- GdTeO3F (P-1): PBE+U lattice parameter a 4.526 Å, unit-cell parameter b 6.855 Å, lattice parameter c 7.225 Å
- Pd2CoMn (Pmmm), +0.5% axial strain in the [001] direction: DFT-PBE V/N 14.1 Å³ per atom